Calculated properties

gaseous Te(NH2)(NHtBu) (name: amido(tert-butylamido)tellurium) was studied in ωB97M-V//ωB97X-D3(BJ), where its tellurium 5p content of the orbital vacated by vertical electron removal equals 93 % and its root-mean-square orbital radius r_rms of the electron removed by vertical ionization equals 1.7 Å.
gaseous TeCl(NEt2) (name: chloro(diethylamido)tellurium) was studied in ωB97M-V//ωB97X-D3(BJ), where its tellurium 5p content of the orbital vacated by vertical electron removal equals 83 %, its chlorine 3p content of the orbital vacated by vertical electron removal equals 12 % and its root-mean-square orbital radius r_rms of the electron removed by vertical ionization equals 1.8 Å.